Calculated properties

orthorhombic SrPbTiSnO6 (space group Pmmm, #47), at the lattice parameters of BaSrTiSnO6 | PBEsol | mean NN distance: 2.146 angstrom | average distance from the Pb site to its 12 nearest neighbors: 2.852 angstrom
trigonal Ge5Si (space group P3m1, #156), +1% (0001) biaxial strain | PET-MAD-S 1.6 (machine-learned potential) | cell volume per atom: 22.7 Å³/atom
tetragonal NaLiCl2 (space group P4/mmm, #123) | PET-MAD-S 1.6 (machine-learned potential) | cell volume per atom: 19.6 Å³/atom
orthorhombic BaTiTe2H2 (space group Pmm2, #25), +0.75% (100) biaxial strain | PBE | strain energy Es: 0.866 meV atom⁻¹ | half-trace of the in-plane stress tensor (compression negative): 0.955 GPa
hexagonal B6N5As (space group P-6m2, #187) | rev-vdW-DF2 | computed energy gap: 0.30 eV
triclinic Na2H6SeSO10 (space group P1, #1) | PBEsol | lattice constant a: 5.541 angstrom | b: 5.564 angstrom | length of lattice vector c: 8.043 angstrom | density: 2.392 g cm⁻³ | mean NN distance: 1.355 angstrom
tetragonal BaCaSn2O6 (space group P4/mmm, #123) | LDA | cell volume per atom: 13.0 Å³/atom
hexagonal Gd2Au2GaSb (space group P-6m2, #187) | r2SCAN (remark: doubtful) | spin polarization near the Fermi level: 18.90 %